{"formula": "CdSnAsP", "sg": "Cc", "xc": "r2SCAN+rVV10", "elastic constant (C11) [GPa]": 106, "elastic constant (C12) [GPa]": 31.0, "elastic constant (C13) [GPa]": 50.9, "elastic constant (C22) [GPa]": 106, "elastic constant (C23) [GPa]": 51.0, "elastic constant (C33) [GPa]": 84.5}
{"formula": "HfZr3Sb4", "sg": "R3, no. 146", "xc": "r²SCAN", "elastic constant (C15) [GPa]": -0.2}
{"formula": "HfZr5N6", "sg": "C2/m, no. 12", "xc": "r²SCAN", "elastic constant (C11) [GPa]": 464, "elastic constant (C12) [GPa]": 150, "elastic constant (C13) [GPa]": 182, "elastic constant (C22) [GPa]": 467, "elastic constant (C23) [GPa]": 181, "elastic constant (C33) [GPa]": 432}
{"formula": "Sc2GaGe2", "sg": "Immm, no. 71", "xc": "r²SCAN", "elastic constant (C44) [GPa]": 25.5, "elastic constant (C55) [GPa]": 75.6, "elastic constant (C66) [GPa]": 43.7}
{"formula": "TlCu2Se2", "sg": "I4/mmm, no. 139", "xc": "r²SCAN", "elastic constant (C11) [GPa]": 79.3, "elastic constant (C12) [GPa]": 27.2, "elastic constant (C13) [GPa]": 28.3, "elastic constant (C33) [GPa]": 59.9, "elastic constant (C44) [GPa]": 15.4, "elastic constant (C66) [GPa]": 14.2}
{"formula": "SnP7", "sg": "P2_1/c, no. 14", "xc": "r²SCAN", "elastic constant (C11) [GPa]": 154, "elastic constant (C12) [GPa]": 6.9, "elastic constant (C13) [GPa]": 8.0, "elastic constant (C22) [GPa]": 50.1, "elastic constant (C23) [GPa]": 13.5, "elastic constant (C33) [GPa]": 53.7}
{"formula": "Mg3Ag2Sn", "sg": "P4/mmm, no. 123", "xc": "r²SCAN", "elastic constant (C11) [GPa]": 84.3, "elastic constant (C12) [GPa]": 49.3, "elastic constant (C13) [GPa]": 51.1, "elastic constant (C33) [GPa]": 74.2, "elastic constant (C44) [GPa]": 11.6, "elastic constant (C66) [GPa]": 33.2}
{"formula": "Y2NiIrIn4", "sg": "Amm2, no. 38", "xc": "r²SCAN", "elastic constant (C11) [GPa]": 124, "elastic constant (C12) [GPa]": 95.2, "elastic constant (C13) [GPa]": 68.7, "elastic constant (C22) [GPa]": 145, "elastic constant (C23) [GPa]": 69.6, "elastic constant (C33) [GPa]": 139}
{"formula": "Sr8Sb5I", "sg": "I-4", "xc": "r2SCAN+rVV10", "elastic constant (C11) [GPa]": 70.6, "elastic constant (C12) [GPa]": 15.1, "elastic constant (C13) [GPa]": 14.8, "elastic constant (C33) [GPa]": 73.0, "elastic constant (C44) [GPa]": 18.2, "elastic constant (C66) [GPa]": 17.9}
{"formula": "Ca3Pd4Ga7", "sg": "C2/m", "xc": "r²SCAN", "elastic constant (C46) [GPa]": -2.3}
{"formula": "C6H11NO2", "sg": "P-1", "xc": "r2SCAN+rVV10", "elastic constant (C11) [GPa]": 40.2, "elastic constant (C12) [GPa]": 14.9, "elastic constant (C13) [GPa]": 9.9, "elastic constant (C22) [GPa]": 33.5, "elastic constant (C23) [GPa]": 10.2, "elastic constant (C33) [GPa]": 37.6}
{"formula": "sulphur dioxide (SO2)", "sg": "Aea2, no. 41", "xc": "r2SCAN+rVV10", "elastic constant (C44) [GPa]": 2.6, "elastic constant (C55) [GPa]": 6.0, "elastic constant (C66) [GPa]": 15.3}
{"formula": "Ru2Rh3", "sg": "C2/m, no. 12", "xc": "r²SCAN", "elastic constant (C11) [GPa]": 545, "elastic constant (C12) [GPa]": 210, "elastic constant (C13) [GPa]": 155, "elastic constant (C22) [GPa]": 498, "elastic constant (C23) [GPa]": 208, "elastic constant (C33) [GPa]": 542}
{"formula": "Ba4MgSi2N6", "sg": "Fddd, no. 70", "xc": "r²SCAN", "elastic constant (C11) [GPa]": 218, "elastic constant (C12) [GPa]": 31.2, "elastic constant (C13) [GPa]": 30.4, "elastic constant (C22) [GPa]": 119, "elastic constant (C23) [GPa]": 60.3, "elastic constant (C33) [GPa]": 158}
{"formula": "C20H13ClS", "sg": "P-1", "xc": "r2SCAN+rVV10", "elastic constant (C11) [GPa]": 13.7, "elastic constant (C12) [GPa]": 10.0, "elastic constant (C13) [GPa]": 7.9, "elastic constant (C22) [GPa]": 15.3, "elastic constant (C23) [GPa]": 7.3, "elastic constant (C33) [GPa]": 21.8}
{"formula": "Sc2SbP", "sg": "P6_3/mmc, no. 194", "xc": "r²SCAN", "elastic constant (C11) [GPa]": 134, "elastic constant (C12) [GPa]": 48.5, "elastic constant (C13) [GPa]": 64.2, "elastic constant (C33) [GPa]": 148, "elastic constant (C44) [GPa]": 73.3}
{"formula": "LaY3Co", "sg": "C2/m, no. 12", "xc": "r²SCAN", "elastic constant (C46) [GPa]": 0.4}
{"formula": "Bi2MnInO6", "sg": "P1, no. 1", "xc": "r2SCAN+U", "elastic constant (C24) [GPa]": -19.8, "elastic constant (C25) [GPa]": -6.0, "elastic constant (C26) [GPa]": 14.2, "elastic constant (C34) [GPa]": -19.7, "elastic constant (C35) [GPa]": -1.3, "elastic constant (C36) [GPa]": 3.7}
{"formula": "NiCuZn4", "sg": "C2/m, no. 12", "xc": "r²SCAN", "elastic constant (C44) [GPa]": 97.6, "elastic constant (C55) [GPa]": 64.8, "elastic constant (C66) [GPa]": 96.8, "elastic constant (C15) [GPa]": -33.6, "elastic constant (C25) [GPa]": -6.1, "elastic constant (C35) [GPa]": 35.4}
{"formula": "Ti5Pt6Zn", "sg": "Immm, no. 71", "xc": "r²SCAN", "elastic constant (C44) [GPa]": 97.1, "elastic constant (C55) [GPa]": 139, "elastic constant (C66) [GPa]": 101}
{"formula": "C15H8ClFO2", "sg": "P-1, no. 2", "xc": "r2SCAN+rVV10", "elastic constant (C24) [GPa]": 1.5, "elastic constant (C25) [GPa]": 0.1, "elastic constant (C26) [GPa]": 1.1, "elastic constant (C34) [GPa]": -5.9, "elastic constant (C35) [GPa]": -1.1, "elastic constant (C36) [GPa]": -1.4}
{"formula": "Sc5Pt4Al", "sg": "P4/mmm, no. 123", "xc": "r²SCAN", "elastic constant (C11) [GPa]": 173, "elastic constant (C12) [GPa]": 105, "elastic constant (C13) [GPa]": 109, "elastic constant (C33) [GPa]": 144, "elastic constant (C44) [GPa]": 59.3, "elastic constant (C66) [GPa]": 62.9}
{"formula": "Hg3Bi4Sb2", "sg": "P-1", "xc": "r2SCAN+rVV10", "elastic constant (C11) [GPa]": 64.4, "elastic constant (C12) [GPa]": 5.5, "elastic constant (C13) [GPa]": 3.3, "elastic constant (C22) [GPa]": 70.4, "elastic constant (C23) [GPa]": 20.4, "elastic constant (C33) [GPa]": 49.5}
{"formula": "LuWO4", "sg": "P2/c, no. 13", "xc": "r2SCAN+U", "elastic constant (C44) [GPa]": 63.3, "elastic constant (C55) [GPa]": 76.7, "elastic constant (C66) [GPa]": 89.8, "elastic constant (C15) [GPa]": 10.2, "elastic constant (C25) [GPa]": 1.4, "elastic constant (C35) [GPa]": -14.7}
{"formula": "CsCuS6", "sg": "P-1", "xc": "r2SCAN+rVV10", "elastic constant (C24) [GPa]": 0.0, "elastic constant (C25) [GPa]": -0.6, "elastic constant (C26) [GPa]": -0.9, "elastic constant (C34) [GPa]": 1.0, "elastic constant (C35) [GPa]": -1.4, "elastic constant (C36) [GPa]": -1.0}
{"formula": "Sr2YAlTe5", "sg": "Cmc2_1, no. 36", "xc": "r2SCAN+rVV10", "elastic constant (C11) [GPa]": 79.7, "elastic constant (C12) [GPa]": 18.9, "elastic constant (C13) [GPa]": 26.3, "elastic constant (C22) [GPa]": 48.8, "elastic constant (C23) [GPa]": 26.3, "elastic constant (C33) [GPa]": 52.8}
{"formula": "SmCoGe2", "sg": "Cmcm, no. 63", "xc": "r²SCAN", "elastic constant (C44) [GPa]": 59.4, "elastic constant (C55) [GPa]": 40.4, "elastic constant (C66) [GPa]": 52.4}
{"formula": "Ca3Cr2O7", "sg": "I4/mmm, no. 139", "xc": "r2SCAN+U", "elastic constant (C11) [GPa]": 258, "elastic constant (C12) [GPa]": 120, "elastic constant (C13) [GPa]": 110, "elastic constant (C33) [GPa]": 312, "elastic constant (C44) [GPa]": 88.7, "elastic constant (C66) [GPa]": 93.8}
{"formula": "Y4NiSeS2", "sg": "P2/m, no. 10", "xc": "r²SCAN", "elastic constant (C44) [GPa]": 57.1, "elastic constant (C55) [GPa]": 44.2, "elastic constant (C66) [GPa]": 45.5, "elastic constant (C15) [GPa]": -12.0, "elastic constant (C25) [GPa]": 18.7, "elastic constant (C35) [GPa]": -2.1}
{"formula": "Sr5YSe6", "sg": "C2/m, no. 12", "xc": "r2SCAN+rVV10", "elastic constant (C44) [GPa]": 45.6, "elastic constant (C55) [GPa]": 45.3, "elastic constant (C66) [GPa]": 34.9, "elastic constant (C15) [GPa]": -14.7, "elastic constant (C25) [GPa]": 15.4, "elastic constant (C35) [GPa]": 0.2}
{"formula": "La4Pt3Cu", "sg": "Pm, no. 6", "xc": "r²SCAN", "elastic constant (C44) [GPa]": 19.1, "elastic constant (C55) [GPa]": 15.8, "elastic constant (C66) [GPa]": 28.1, "elastic constant (C15) [GPa]": -2.8, "elastic constant (C25) [GPa]": 0.0, "elastic constant (C35) [GPa]": 3.1}
{"formula": "La6Bi5Se", "sg": "C2/m", "xc": "r2SCAN+rVV10", "elastic constant (C11) [GPa]": 96.5, "elastic constant (C12) [GPa]": 29.0, "elastic constant (C13) [GPa]": 42.3, "elastic constant (C22) [GPa]": 96.5, "elastic constant (C23) [GPa]": 42.5, "elastic constant (C33) [GPa]": 83.0}